First-principles data

Q: What does r²SCAN+D4 give for BiCl3 (P21/c)?
A: The theoretical band-gap energy is 3.39 eV.

Task: estimate the HSE06 hybrid DFT result for Li3Y2AsP2 (R3m, no. 160).
Answer: theoretical band-gap energy 0.20 eV

Q: What does r2SCAN meta-GGA give for KSi2O4Cl (R-3m, no. 166)?
A: The theoretical band-gap energy is 4.29 eV.

Task: estimate the DFT (PBE) result for L21 Cu2MnIn.
Answer: theoretical band-gap energy 0.00 eV